Calculated properties

- GaAl4N5 (I4/m), (110) surface, 18.3 Å film: DFT (PBEsol) calculated smallest valence-to-conduction band gap at the same k-point 2.459 eV
- (010)-oriented InAlS<sub>2</sub> surface (Ima2, #46), film 18.0 angstroms in thickness: hybrid DFT (HSE06) E<sub>vac</sub> − E<sub>CBM</sub> 3.4 eV
- Bi<sub>2</sub>O<sub>2</sub>ClBr (P4mm, #99), 2D sheet, 2L: r2SCAN+D3(BJ) cleaving energy 0.4 J/m2
- (110)-oriented Fe<sub>8</sub>Ir surface (I4/mmm, #139), film 12.1 angstroms in thickness: DFT (r2SCAN) ⟨d<sub>NN</sub>⟩ 2.477 Å, distance between the top and bottom atomic planes of the slab 10.38 Å, closest atom–atom distance 2.436 Å
- niobium(II) sulfide (NbS) (P3m1, #156), scandium-on-niobium substitution, substitution level 1/18: DFT (r2SCAN) DOS near E<sub>F</sub> (about ±0.4 eV) 0.570 states/eV per atom
- Bi2SO6 (C2/c), Se substituting for S, 1 in 4: hybrid DFT (HSE06) calculated largest gap near E<sub>F</sub> 3.936 eV, calculated energy of the lowest unoccupied state relative to the highest occupied state 3.936 eV
- CeTeCl, (001) film, about 8 Å thick, with S for the outermost Te: TASK magnetic moment 0.3 μB per atom
- discandium trisulfide (Sc<sub>2</sub>S<sub>3</sub>) (C2/c, #15), neutral scandium vacancy (site 2 of 2), 30-atom host supercell, Sc-rich regime: DFT (PBEsol) formation energy 8.5 eV
- Ba<sub>2</sub>SrAg<sub>6</sub> (P-31m, #162), neutral barium vacancy, 27-atom cell, chemical potentials of the pure elements: MACE-MPA-0 (machine-learned potential) formation energy 2.6 eV
- Mg<sub>3</sub>RhCu<sub>2</sub> (P4/mmm, #123): DFT (r2SCAN) formation energy per atom -0.2 eV/atom
- LaScP (I4/mmm): hybrid DFT (HSE06) elastic modulus C<sub>33</sub> 136.0 GPa, elastic modulus C<sub>44</sub> 33.46 GPa, ν<sub>VRH</sub> 0.273
- (11-20)-oriented BaCdOS surface (P6<sub>3</sub>mc, #186), film 8.3 angstroms in thickness: DFT (PBEsol) specific surface energy 0.6 J/m2
- chalcopyrite silver selenogallate, cobalt-on-silver substitution, substitution level 1/8: r2SCAN+rVV10 substitutional energy 0.9 eV
- potassium hexafluoroarsenate(V) (KAsF<sub>6</sub>) (R-3m, #166), (11-20) facet, film 3.7 angstroms in thickness: HISS E<sub>vac</sub> − E<sub>CBM</sub> 2.2 eV
- RuAl5 (I4/mcm), Pt substituting for Ru, 1 in 8: PET-MAD-S 1.6 (machine-learned potential) substitutional energy -1.0 eV
- orthorhombic perovskite zinc metagermanate, magnesium-on-germanium substitution, substitution level 1/8: hybrid DFT (HSE06) calculated largest gap near E<sub>F</sub> 3.401 eV, calculated energy of the lowest unoccupied state relative to the highest occupied state 0.435 eV, total spin magnetic moment of the cell 2 μ_B, largest local spin magnetic moment μ<sub>spin</sub> 0.257 μ_B
- Ca<sub>3</sub>PBrCl<sub>2</sub> (P4/mmm, #123): vdW-DF2 bulk modulus B<sub>0</sub> 40 GPa
- Y<sub>8</sub>CN<sub>3</sub> (R-3m, #166), neutral yttrium self-interstitial, 48-atom cell, chemical potentials of the pure elements: DFT (r2SCAN) formation energy 4.0 eV
- VPt<sub>2</sub>S<sub>4</sub>Te<sub>2</sub> (C2/m, #12): DFT-LDA (remark: doubtful: it includes the strain energy of another functional's geometry) formation energy per atom -0.5 eV/atom
- (11-20)-oriented Ta<sub>3</sub>NbC<sub>2</sub>N<sub>2</sub> surface (P-6m2, #187), film 7.4 angstroms in thickness: r2SCAN+SOC DOS near E<sub>F</sub> (about ±0.2 eV) 0.556 states/eV per atom
- Mg<sub>3</sub>RuZn<sub>8</sub> (P3m1, #156), cadmium-on-magnesium substitution (next to 1 Mg, 3 Ru and 12 Zn), substitution level 1/9: WC DOS near E<sub>F</sub> (about ±0.4 eV) 0.249 states/eV per atom
- TiNi2Al5 (I4/mmm): PET-OMat-S (machine-learned potential) bulk modulus B<sub>0</sub> 124 GPa
- ZrRuCoGa (F-43m, #216), neutral zirconium-on-gallium antisite defect, 32-atom cell, chemical potentials of the pure elements: WC (remark: doubtful: it includes the strain energy of another functional's geometry) formation energy 0.6 eV
- Hf<sub>2</sub>Cr<sub>3</sub>Al (R-3m, #166): DFT (r2SCAN) a 4.921 Å, c 13.00 Å